At the r2SCAN level, the Ti₅GeSi₂ (211) surface (I4/mcm) shows an electron work function of 4.04 eV.